First-principles data

Formula  Symmetry  Case  Theory  Total energy per atom referenced to zero strain [meV/atom]  avg. in-plane stress (+ = tension) [GPa]
In$_6$NP$_4$As  R3, no. 146  (0001) biaxial strain, ε = -2%  GFN1-xTB (tight binding)  7.241  -2.360